Within HSE06, Nb replacing Hf paired with Zr replacing Hf in baddeleyite-type HfO<sub>2</sub> (charge 0, spin 1/2, about C1 symmetry, nucleus: Hf with 7 O at 2.05 to 2.24 Å, 3.39 Å from the atom with the most spin) (remark: hardly checked against measurements for such a metal; the isotropic part lacks core polarization) is found to have an isotropic hyperfine coupling constant of ¹⁷⁷Hf of 6.03 MHz and a dipolar ¹⁷⁷Hf hyperfine coupling constant T (A∥ = a<sub>iso</sub> + 2T) of 0.49 MHz.
Ni replacing Hf in zircon-type HfSiO<sub>4</sub> (charge -2, spin 1, about C2v symmetry, nucleus: Hf with 8 O at 2.06 to 2.31 Å, 3.43 Å from the atom with the most spin, mean of 2 alike) was studied in DD-PBE0 on HSE06 geometries (remark: hardly checked against measurements for such a metal; the isotropic part lacks core polarization), where its isotropic hyperfine coupling constant of ¹⁷⁷Hf equals -1.08 MHz and its dipolar ¹⁷⁷Hf hyperfine coupling constant T (A∥ = a<sub>iso</sub> + 2T) equals 0.09 MHz.
Within HSE06, Sr replacing Hf paired with Ta replacing Hf in ordered Hf<sub>0.5</sub>Zr<sub>0.5</sub>O<sub>2</sub> (Pc) (polar orthorhombic phase, Hf and Zr in alternate (001) planes, charge 0, spin 1/2, about C1 symmetry, nucleus: Hf with 7 O at 2.03 to 2.26 Å, 2.08 Å from the atom with the most spin) (remark: this charge is never the stable one; the isotropic part lacks core polarization) is found to have an isotropic hyperfine coupling constant of ¹⁷⁷Hf of -25.8 MHz and a dipolar ¹⁷⁷Hf hyperfine coupling constant T (A∥ = a<sub>iso</sub> + 2T) of -0.82 MHz.